Calculated properties

Magnesium at the silicon position next to beryllium at the silicon position (MgSi–BeSi) in 4H-silicon carbide (4H polytype, charge -1, spin 1/2, on the hexagonal site of Si and the hexagonal site of Si, about C1 symmetry, nucleus: Si with 4 C at 1.84 to 1.91 Å, 1.87 Å from the atom with the most spin) was studied in DD-PBE0 on HSE06 geometries (remark: may be spin-contaminated; the isotropic part lacks core polarization), where its isotropic ²⁹Si hyperfine coupling a equals 26.7 MHz and its axial ²⁹Si hyperfine coupling b (A∥ = a + 2b) equals -2.10 MHz. polar o-Hf0.75Zr0.25O2 with 12.5% of the cations replaced by La and 3.12% of the O sites left vacant as compensation (0 GPa, one Hf21Zr7La4O62 quasirandom supercell, lowest of the unconstrained ferroelectric switching paths found, 32 formula units) was studied in GGA-PBEsol (remark: not checked against measurements), where its switching barrier equals 77.8 meV per formula unit.